[TASK] an S vacancy with added H near the interface of amorphous Al2O3 on monolayer MoS2, 1.5 Å into the monolayer MoS2 from interface 1 (remark: one site in one model; one charge is only metastable; the same calculation in HSE06 missed its lab check): CTL (-1/-2) referenced to the VBM of single-layer MoS2 = 2.33 eV